Calculations on YPd2B2C in I4/mmm with r²SCAN yield a cell volume per atom of 12.7 Å^3/atom. With PBE, we obtain for Fe3Pd in Pm-3n a net spin moment of 2.16 μB per atom. Calculations on SrP2N4 in I-4 with r²SCAN yield a formation energy per atom of -0.96 eV/atom. With r²SCAN, we obtain for ordered Ga0.75Al0.25 in Cm a D_calc of 5.08 g/cm^3, a formation energy with respect to competing phases of 28 meV per atom, an atomisation energy per atom of 3.00 eV/atom and an electronic density of states at the Fermi level N(EF) of 0.13 per eV per atom. Calculations on Th3Ni3Bi4 in I-43d with PBE yield a D_calc of 11.92 g/cm^3 and an atomisation energy per atom of 4.98 eV/atom. Calculations on Cs4NiO5 in P-1 (element: Ni) with PBEsol+U+V (U and V by linear response) yield a PBEsol+U+V max. site moment of 0.93 μB. Calculations on Hg2FeWO6 in P-1 with r²SCAN+U yield a formation energy per atom of -1.40 eV/atom. With r²SCAN+U, we obtain for MnVF5 in C2/c a D_calc of 3.59 g/cm^3.